Calculations on ordered Hf0.2Ti0.8N (space group Immm, no. 71) (under an applied pressure of 16 GPa) with PBE yield a volume change of -5.191 %. Calculations on RuCoSi4 (space group P4/mmm, no. 123) (under an applied pressure of 4 GPa) with PBE yield a volume change of -2.205 %. With PBEsol, we obtain for CrFeHgZn (space group P4mm, no. 99) (under an applied pressure of 2 GPa) (remark: not the ground state) a volume change of -1.570 %. Calculations on IrCu2Al (space group R3m, no. 160) (under an applied pressure of 5 GPa) with r2SCAN yield a volume change of -2.371 %. With PBE+D3(BJ), we obtain for 1T-titanium(IV) telluride (space group P-3m1, no. 164) (under an applied pressure of 2 GPa) a volume change of -4.094 %. With PBE+D3(BJ), we obtain for W2MoReS8 (space group P3m1, no. 156) (under an applied pressure of 2 GPa) a volume change of -3.318 %. With PBE, we obtain for ordered SnS0.4Se0.2Te0.4 (space group I4mm, no. 107) (under an applied pressure of 4.5 GPa) a volume change of -9.712 %. With PBEsol, we obtain for ordered Cs2Hf0.5Ti0.5Cl6 (space group R-3m, no. 166) (under an applied pressure of 8 GPa) a volume change of -23.66 %. With PBEsol, we obtain for Lu2CoAl8 (space group P4/mmm, no. 123) (under an applied pressure of 12 GPa) a volume change of -9.602 %. With PBEsol, we obtain for NiZnSn2 (space group P-3m1, no. 164) (under an applied pressure of 5 GPa) a volume change of -4.886 %. Calculations on CdSbAlS4 (space group I-4, no. 82) (under an applied pressure of 3 GPa) with PBEsol yield a volume change of -8.436 %. Calculations on IrCo2 (space group P-3m1, no. 164) (under an applied pressure of 10 GPa) with PBEsol (remark: not the ground state) yield a volume change of -3.392 %. Calculations on Li8HfO6 (space group R-3, no. 148) (under an applied pressure of 3 GPa) with PBEsol yield a volume change of -2.730 %. Calculations on NiCu2Zn (space group P4/mmm, no. 123) (under an applied pressure of 3 GPa) with PBEsol yield a volume change of -1.698 %. With PBE, we obtain for ordered In0.25Ga0.25Al0.5N (space group P-42m, no. 111) (under an applied pressure of 2.5 GPa) a volume change of -1.425 %. Calculations on WMoN2 (space group P-3m1) (at 4 GPa) with PBE yield a volume change of -1.075 %.